First-principles data

Q: What does r²SCAN give for BeGeAsP [Cc]?
A: The NLO coefficient d_powder is 34.1 pm/V, the maximum second-order NLO coefficient d for co-polarized fundamental and SH waves is 58.3 pm/V and the nonlinear optical Miller delta δ_M is 0.042 pm/V.

Task: estimate the r2SCAN+U result for AlCrGeO6 [P42nm] (at 300 K).
Answer: κ_L,a 14 W/m-K, LTC along the b-axis 14 W/m-K and lattice part of the thermal conductivity along c 18 W/m-K